Simulation summary

HSE06 on r2SCAN+rVV10 geometries predicts that a freestanding ZrO$_2$ membrane with (010) faces and 4 cation layers, derived from the centrosymmetric Pbcn polymorph (bare slab, Miller indices for a 5.0 × 5.6 × 5.2 Å cell) (remark: not checked against measurements; the Pbcn crystal isn't quite a minimum; it may have no barrier to the lower form; only metastable; the k-mesh can miss a band edge) has a mean IE of the two faces of 5.28 eV, a mean electron affinity of the two faces of 1.25 eV and a calculated energy gap (counting any surface states) of 4.03 eV.